First-principles data

crystal  case  theory  remark  result
surface reaction O2(a) → 2 O(a) on ruthenium (0001) precovered with 1.3 hfac per square nanometre  1.59 nm² cell, hfac: hexafluoroacetylacetonate  rev-vdW-DF2  not checked against measurements; an adsorbed state may be short-lived; it may split as it lands  reaction energy at infinite separation of the adsorbed species -4.04 eV
metathesis reaction TaH2Br3 + SiH4 → TaH3Br2 + SiH3Br in the gas phase  -  transition-state theory with Eckart tunneling on PW6B95-D3(BJ)//ωB97X-D3(BJ)  not checked against measurements  log₁₀ of the second-order rate constant (cm³ molecule⁻¹ s⁻¹) in the infinite-pressure limit at 100 °C -24.3; log₁₀ of the second-order rate constant (cm³ molecule⁻¹ s⁻¹) in the infinite-pressure limit at 200 °C -22.0; log₁₀ of the second-order rate constant (cm³ molecule⁻¹ s⁻¹) in the infinite-pressure limit at 300 °C -20.4; log₁₀ of the second-order rate constant (cm³ molecule⁻¹ s⁻¹) in the infinite-pressure limit at 400 °C -19.3
step in which adsorbed cyclo[CH(SiCl3)CHCHCHCH] gives up Cl to the Si-terminated ZrSi2(021) surface (axes c < a < b), leaving cyclo[CH(SiCl2)CHCHCHCH]*  -  harmonic transition-state theory on RPBE//rev-vdW-DF2  DFT didn't follow the whole path  base-10 logarithm of the forward reaction rate constant in s⁻¹ at 200 °C -4.7; base-10 logarithm of the forward reaction rate constant in s⁻¹ at 300 °C -1.8; base-10 logarithm of the forward reaction rate constant in s⁻¹ at 400 °C 0.3; common logarithm of the rate constant of the back reaction in s⁻¹ per site, at 300 °C and unit coverages -6.1; log10 γ at 300 °C, γ = reaction probability per gas-surface collision -21.4
α-cristobalite SiO2(101) with a single-silanol surface concentration of 4.9 × 10¹⁴ cm⁻²  reaction O-Ta(NMe2)4* + OH → O-Ta(NMe2)3(NMeCH2)* + H2O (hydrogen abstraction by a radical; following O-H* + Ta(NMe2)5 → O-Ta(NMe2)4* + HNMe2; the grafted Ta is bonded to one O of the surface), 1.63 nm² surface cell  RPBE//r²SCAN+rVV10  not checked against measurements  energy of reaction ΔE_r (reactants and products both separated) -1.54 eV; reaction energy ΔE_r before product desorption, referenced to the separated reactants -1.60 eV; volatile by-product desorption energy 0.06 eV